crystal, space group, method, modulus of rigidity [GPa], Young modulus [GPa], Poisson's ratio ν, theoretical density [g cm⁻³], K [GPa], universal elastic anisotropy index
FePt2, "Cmcm, no. 63", DFT-r2SCAN, 85.2, 228, 0.33, 17.1, 229, 0.52